Computed values

We ran r2SCAN+U+rVV10 on K2LiMnBr5 in Cmc21 and found that its electron band mass is 5.70 m_0.

When TlLuMnSe3 in Cmcm, No. 63 is calculated with r2SCAN+rVV10, the electron band mass is 1.60 m_0.